Computed values

| formula | symmetry | case | method | remark | result | experimental value |
|---|---|---|---|---|---|---|
| triclinic Cu4CdZnGe2O8 | P1 | - | HSE | - | calculated bandgap 1.14 eV | - |
| tetragonal La2MnO4 (100) surface | P4_2/ncm | alternative termination | r²SCAN+U | may be polar | surface energy σ 1.44 J/m2 | - |
| rhombohedral CaPoO3 (01-12) surface | R3c | - | r²SCAN | - | surface energy σ 0.50 J/m2 | - |
| tetragonal TiZn2Ga | P4/mmm | NM calculation | r²SCAN | - | enthalpy of formation -0.37 eV per atom | - |
| cubic NaZr3Pd2N | Fd-3m | - | GGA-PBEsol | - | shear modulus 43 GPa; elastic modulus 117 GPa | - |
| Zr2Re7N14 | Amm2 | - | r²SCAN | - | enthalpy of formation -0.49 eV per atom | - |
| tetragonal Zr3P | P4_2/n | - | r²SCAN | - | D_calc 6.41 g/cm³; energy above the convex hull of competing phases -49 meV per atom; atomisation energy per atom 6.06 eV per atom; D(EF) 0.72 per eV per atom | - |
| triclinic CmHf6TaO16 | P1 | - | r²SCAN | - | cell volume per atom 12.0 Å³/atom | - |
| trigonal MnNi2Pt3 | P-3m1 | - | r²SCAN | - | bulk modulus K 201 GPa | - |
| TiRu3Ga3 | Cmcm | (010) surface | r²SCAN | - | surface energy σ 0.97 J/m2 | - |
| orthorhombic bismuth triselenide | Pmma | NM calculation | r²SCAN+rVV10 | - | D_calc 7.52 g/cm³; atomisation energy per atom 3.02 eV per atom; D(EF) 0.036 per eV per atom | Bi2Se3 (R-3m): density 7.51 g/cm³ (298 K), cohesive energy 2.62 eV per atom (heats of formation) |
| tetragonal Ba4Hf3O9F2 | P4/nmm | - | r²SCAN+rVV10 | - | magnetization M 0.00 Bohr magnetons per atom | - |